With PBE, we obtain for NaThAu₂Ge₂ [P3̄m1] a formation energy of -0.51 eV/atom.
Calculations on SrAg₂MnV₂O₈ [C2/c] with PBEsol+DMFT at 600 K, paramagnetic yield a largest instantaneous local moment along one axis by DMFT of 4.79 μB, a paramagnet's largest lasting local moment along one axis by DMFT of 4.8 μB and a gap of the paramagnet by DMFT of 1.9 eV.
Calculations on FeO [P4̄m2] with r2SCAN+U yield a magnetic moment of 0.00 μB/atom.
With r2SCAN, we obtain for TaW₂Ni₂C₃ [I4/mmm] a magnetic moment of 0.00 μB/atom.
With r2SCAN, we obtain for Y₆Ni₁₆Si₇ [Fm3̄m] a volume of 13.8 Å³/atom.
Calculations on LiCoAl₂ [Fm3̄m] with r2SCAN yield a volume of 12.3 Å³/atom.
Calculations on CaAu₂GaAl [P4/nmm] with r2SCAN yield a magnetic moment of 0.00 μB/atom.
Calculations on ZnMnFe4O8 [Cm] with r2SCAN+U (remark: the magnetic order is undecided) yield a magnetic moment of 1.07 μB/atom. As measured, Mn0.5Zn0.5Fe2O4 (alloy, spinel, Fd-3m) has a saturation moment per atom of 1 μB.
With HSE06, we obtain for GaBrCl₂ [C2/m] a computed least direct gap of 4.85 eV.
Calculations on VMnB₄ [P6/mmm] with r2SCAN yield a volume of 7.9 Å³/atom.
Calculations on HgSO₄ [C2] with r2SCANh yield a magnetic moment of 0.00 μB/atom.
With HSE06, we obtain for NaLaS₂ [P4/mmm] a computed least direct gap of 1.58 eV, a density of 3.79 g/cm³ and an energy above competing phases of 78 meV/atom.